DFT results

## InGaZnO4 (amorphous, quench rate = 270 K/ps), O atom (bonded to 3 Ga and 1 Zn; to 3 Ga without the defect; 3.77 Å from the defect) at an O vacancy (charge +2; the missing O was bonded to 1 In, 2 Ga and 1 Zn; nearest metals Ga at 2.1 Å, In at 2.2 Å, Ga at 2.3 Å, Zn at 2.4 Å and Ga at 3.6 Å)
r²SCAN results
remark: not checked against measurements; a learned potential made the glass; without the cell's charged background, about 0.2 eV higher per unit of positive charge; with the core hole its sign may differ
initial-state O 1s binding-energy shift (relative to its element's mean in the defect-free film): 0.13 eV
initial-state O 1s binding-energy shift (relative to the same atom without the defect): 0.01 eV

## In-Ga-Zn oxide (amorphous, 2:2:1 metal atomic ratio), O atom (bonded to 2 In and 1 Ga; 3.85 Å from the defect) at interstitial H (charge +1; as a hydroxyl; nearest metals Ga at 2.3 Å, Ga at 2.5 Å, Zn at 2.6 Å, In at 2.7 Å and Zn at 3.2 Å)
r²SCAN results
remark: not checked against measurements; a learned potential made the glass; without the cell's charged background, about 0.2 eV higher per unit of positive charge; with the core hole its sign may differ
initial-state O 1s binding-energy shift (relative to its element's mean in the defect-free film): -0.29 eV
initial-state O 1s binding-energy shift (relative to the same atom without the defect): 0.00 eV

## amorphous oxide of In and Ga in the atomic ratio 1:5, O atom (bonded to 3 Ga; 2.58 Å from the defect) at an O vacancy (charge +2; the missing O was bonded to 3 Ga; nearest metals Ga at 2.0 Å, Ga at 2.1 Å, Ga at 2.5 Å, In at 3.0 Å and Ga at 3.3 Å)
r²SCAN results
remark: not checked against measurements; a learned potential made the glass; without the cell's charged background, about 0.2 eV higher per unit of positive charge; with the core hole its sign may differ
initial-state O 1s binding-energy shift (relative to its element's mean in the defect-free film): 0.55 eV
initial-state O 1s binding-energy shift (relative to the same atom without the defect): 0.29 eV

## In-Ga-Zn oxide (amorphous, 1:3:2 metal atomic ratio), interstitial H (charge +1)
r²SCAN results
remark: not checked against measurements; a learned potential made the glass; without the cell's charged background, about 0.2 eV higher per unit of positive charge; with the core hole its sign may differ
initial-state O 1s binding-energy shift (averaged over the O other than a hydroxyl's within 4 Å of the defect, relative to the same atoms without it, mean over 21 sites): 0.13 eV
initial-state O 1s binding-energy shift (averaged over the O other than a hydroxyl's within 4 Å of the defect, relative to the same atoms without it, lowest of 21 sites): -0.02 eV
initial-state O 1s binding-energy shift (averaged over the O other than a hydroxyl's within 4 Å of the defect, relative to the same atoms without it, highest of 21 sites): 0.22 eV

## In-Ga-Zn oxide (amorphous, 2:1:1 metal atomic ratio), O atom (bonded to 1 In, 1 Ga and 2 Zn; 2.97 Å from the defect) at an O vacancy holding two H (charge +2; as one H on metal and a hydroxyl; the missing O was bonded to 4 In; nearest metals In at 2.0 Å, In at 2.3 Å, In at 2.4 Å, In at 2.7 Å and In at 3.6 Å)
r²SCAN results
remark: not checked against measurements; a learned potential made the glass; without the cell's charged background, about 0.2 eV higher per unit of positive charge; with the core hole its sign may differ
initial-state O 1s binding-energy shift (relative to its element's mean in the defect-free film): -0.03 eV
initial-state O 1s binding-energy shift (relative to the same atom without the defect): 0.24 eV

## In-Ga-Zn oxide (amorphous, 3:1:2 metal atomic ratio), O atom (bonded to 2 In and 1 Zn; to 2 In, 1 Ga and 1 Zn without the defect; 2.34 Å from the defect) at an O vacancy holding one H (charge -1; as H on metal; the missing O was bonded to 3 In and 1 Zn; nearest metals Zn at 1.7 Å, In at 2.1 Å, In at 2.4 Å, In at 2.5 Å and In at 3.5 Å)
r²SCAN results
remark: not checked against measurements; a learned potential made the glass; it may ionize in a larger cell; metals trap two of the electrons, and in HSE06 such forms are almost never as stable as charge +1; without the cell's charged background, about 0.2 eV higher per unit of positive charge; with the core hole its sign may differ
initial-state O 1s binding-energy shift (relative to its element's mean in the defect-free film): -0.20 eV
initial-state O 1s binding-energy shift (relative to the same atom without the defect): -0.17 eV

## In-Ga-Zn oxide (amorphous, 10:1:1 metal atomic ratio), O atom (bonded to 3 In; to 4 In without the defect; 2.55 Å from the defect) at interstitial H (charge +1; as a hydroxyl; nearest metals In at 2.5 Å, In at 2.6 Å, In at 2.7 Å, In at 2.9 Å and In at 3.1 Å)
r²SCAN results
remark: not checked against measurements; a learned potential made the glass; includes a lasting rearrangement of the glass; without the cell's charged background, about 0.2 eV higher per unit of positive charge; with the core hole its sign may differ
initial-state O 1s binding-energy shift (relative to its element's mean in the defect-free film): -0.14 eV
initial-state O 1s binding-energy shift (relative to the same atom without the defect): -0.45 eV

## amorphous In-Ga-Zn oxide (In:Ga:Zn = 3:1:1), O atom (bonded to 4 In; 3.35 Å from the defect) at interstitial H (charge -1; as H on metal; nearest metals In at 1.9 Å, In at 2.0 Å, In at 2.7 Å, Zn at 2.9 Å and In at 3.2 Å)
r²SCAN results
remark: not checked against measurements; a learned potential made the glass; usually not the lowest form at this charge; includes a lasting rearrangement of the glass; without the cell's charged background, about 0.2 eV higher per unit of positive charge; with the core hole its sign may differ
initial-state O 1s binding-energy shift (relative to its element's mean in the defect-free film): 0.00 eV
initial-state O 1s binding-energy shift (relative to the same atom without the defect): -0.03 eV